gas-phase dissociation CF3C≡CF → C3F3 + F, parent molecule: tetrafluoropropyne / r2SCAN-D4//ωB97X-D3(BJ) (remark: not checked against measurements) / ΔE_diss(0 K): 4.60 eV
β-silicon nitride, nitrogen-site carbon adjacent to silicon-site germanium (C(N)–Ge(Si)), charge 0, spin 1/2, on the N site with 3 Si at a mean 1.73 Å, about Cs symmetry, nucleus: Si with 4 N at 1.72 to 1.75 Å, 3.45 Å from the atom with the most spin, mean of 2 alike / HSE06 hybrid DFT / site spin magnetisation (Voronoi-cell integration): 0.000 electrons
ruthenium aluminide(111) slab [Pm-3m, No. 221], outer planes as cut: Ru/Al/Ru/Al at depths of 0.0/0.9/1.7/2.6 Å / RPBE//rev-vdW-DF2 (remark: not checked against measurements) / electron work function: 4.35 eV
the reaction CH3C(CH2)(CH3)NH2* → CH3C(CH)(CH3)NH2* + H* on Mo(110) / r2SCAN+rVV10//rev-vdW-DF2 (remark: not checked against measurements) / reaction energy with each species adsorbed separately: -0.71 eV